VLu₂AsS₈ (#119) by SevenNet-0 (machine-learned potential) (remark: doubtful: the cell and its end members may not have kept one structure) → enthalpy of mixing ΔH_mix from the I41/amd end members LuVS₄ and LuAsS₄ 8.729 meV/atom